Simulation summary

Within rev-vdW-DF2, Ga$_2$ScNiS$_5$ (P3m1) is found to have an average volume per atom of 20 Å^3/atom.